First-principles data

| compound | case | theory | remark | result |
|---|---|---|---|---|
| isolated slab with 5 metal-atom layers built from bulk P21/c Hf0.5Zr0.5O2 in the (111) orientation | Hf/Zr in alternate layers, double-sided adsorption, 1 NH3 per side, cell area 49 Å² | r2SCAN+rVV10 | not checked against measurements | (d_1,2 − d_bulk)/d_bulk for cation planes numbered from the surface (mean over both sides of the slab) 0.0 %; (d_2,3 − d_bulk)/d_bulk for cation planes numbered from the surface (mean over both sides of the slab) 0.2 % |
| isolated slab with 6 metal-atom layers built from bulk P21/c ZrO2 in the (001) orientation | bare 1×2 slab | r2SCAN+rVV10 | this method missed its lab check | (d_1,2 − d_bulk)/d_bulk for cation planes numbered from the surface (mean over both sides of the slab) 0.8 %; (d_2,3 − d_bulk)/d_bulk for cation planes numbered from the surface (mean over both sides of the slab) 1.0 %; (d_3,4 − d_bulk)/d_bulk for cation planes numbered from the surface (mean over both sides of the slab) 1.1 % |
| self-supporting (011)-cut sheet of orthorhombic HfO2 (polar space group Pmn2_1, No. 31) made up of 2 layers of cations | bare slab, face polarity assigned from the unrelaxed cut, indices in the 3.4 × 5.1 × 3.8 Å basis | r2SCAN+rVV10 | this method missed its lab check; the film left that phase as it relaxed, and what it became depends on the search | deviation of the cation interplanar spacing d_1,2 from its bulk value (planes indexed from the surface with positive polarization charge) 3.7 % |